LaCuOS (#129), on the lattice of LaCuOSe / DFT (r2SCAN) / total (electronic + ionic) dielectric constant: 34.1
MgAu2SiS2Se2 (#5) / DFT (PBEsol) / total (electronic + ionic) dielectric constant: 12.1
CsGeF3 (R3c) / DFT (PBEsol) / total (electronic + ionic) dielectric constant: 7.2
Al4B2N4AsP (#8) / DFT (PBEsol) (remark: doubtful) / total (electronic + ionic) dielectric constant: 11.6
ordered Ge0.5Si0.5O2 (#65) / DFT (PBEsol) / total (electronic + ionic) dielectric constant: 12.2
Ga2Al2PSb3 (#5) / DFT (PBEsol) (remark: doubtful) / total (electronic + ionic) dielectric constant: 15.4
alpha-Y2Si2O7, +1% uniaxial strain along [001], other dimensions held / DFT (PBEsol) / total (electronic + ionic) dielectric constant: 13.9
YGeTaO6 (#102) / DFT (PBEsol) / total (electronic + ionic) dielectric constant: 29.8
Sr2ZrPbO6 (strontium zirconium lead oxide) (#53) / DFT (PBEsol) (remark: doubtful) / total (electronic + ionic) dielectric constant: 38.1
MgPbSSe (#187) / DFT (PBEsol) (remark: doubtful) / total (electronic + ionic) dielectric constant: 34.9
SrCu2O2 (strontium copper oxide) (#141), on the lattice of BaCu2O2 / DFT (PBEsol) / total (electronic + ionic) dielectric constant: 26.8
2H delafossite CuGaO2, +2% uniaxial strain along [0001], other dimensions held / DFT (PBEsol) / total (electronic + ionic) dielectric constant: 10.8
NaBaAgGeS4 (#82) / DFT (PBEsol) / total (electronic + ionic) dielectric constant: 11.6
K3AlF6 (potassium aluminum fluoride) (#148) / SOGGA / total (electronic + ionic) dielectric constant: 6.8
Sc2GaAlN4 (scandium gallium aluminum nitride) (#82), -3% uniaxial strain along [110] / DFT (r2SCAN) / total (electronic + ionic) dielectric constant: 11.0
B1 RbF, +2% uniaxial strain along [001], other dimensions held / DFT (PBEsol) / total (electronic + ionic) dielectric constant: 7.3 [experiment: unstrained RbF (NaCl structure, Fm-3m): static permittivity = 6.5 (300 K, 500 Hz to 20 MHz)]